cubic MnCuBe$_2$ (space group Fm$\bar{3}$m) by r²SCAN => net moment 0.86 μB per atom
tetragonal BaVHO$_2$ (space group P4/mmm) by r²SCAN => volume 12.4 Å³ per atom
tetragonal MnTeO$_4$ (space group I4$_1$md) by r2SCAN+U (remark: the magnetic order is undecided) => largest atomic moment 3.86 μB, magnetisation 0.76 T, size of the spin polarisation at Fermi level 41 %, lead of parallel spins over the best other order 4 meV per magnetic atom
monoclinic Nb$_3$Ni$_5$Sb$_5$ (space group C2) by GGA-PBE => density 7.54 g/cm³, energy above competing phases -21 meV/atom, cohesive energy 4.78 eV/atom
RbCo2TeO6 (space group Ama2) by r2SCAN+rVV10 => shear modulus 30 GPa, Young's modulus 78 GPa
Cl6 Pt1 Rb2 (space group Fm-3m, cubic) by r2SCAN+rVV10 => energy of formation -1.55 eV per atom [lab value: formation enthalpy -1245.6 kJ/mol (298 K)]
tetragonal TaWB (space group P4/mbm) by r²SCAN => energy of formation -0.48 eV per atom
tetragonal Cs$_2$RbMnF$_6$ (space group P4/mnc) by GGA-PBE => calculated least direct gap 0.81 eV
rhombohedral K$_4$BeSb$_2$ (space group R$\bar{3}$m) by r²SCAN => electronic permittivity by r2SCAN 4.39
triclinic Ca$_2$Hf$_5$O$_{12}$ (space group P$\bar{1}$) by GGA-PBE => net moment 0.00 μB per atom
monoclinic NiPS (space group P2$_1$/c) by r²SCAN => net moment 0.00 μB per atom
tetragonal MgIn$_2$Se$_4$ (space group I$\bar{4}$2m) by r2SCAN+rVV10 => lowest optical vibration at Γ 65 cm⁻¹, highest vibration at Γ, with the longitudinal shift 304 cm⁻¹
orthorhombic MnCoB$_2$ (space group Pmc2$_1$) by r²SCAN => density 7.01 g/cm³, energy above competing phases 63 meV/atom, cohesive energy 5.40 eV/atom, states at Fermi level 0.39 per eV per atom
cubic Zr$_6$Cd$_2$O (space group Fm$\bar{3}$m) by r²SCAN => largest atomic moment 0.11 μB, magnetisation 0.12 T, size of the spin polarisation at Fermi level 45 %, lead of parallel spins over the best other order 4.3 meV per magnetic atom
tetragonal Cu$_2$CdSnTe$_4$ (space group I$\bar{4}$) by HSE06 => calculated least direct gap 0.55 eV
monoclinic MnCrCl$_6$ (space group C2) by r2SCAN+U => calculated least direct gap 0.66 eV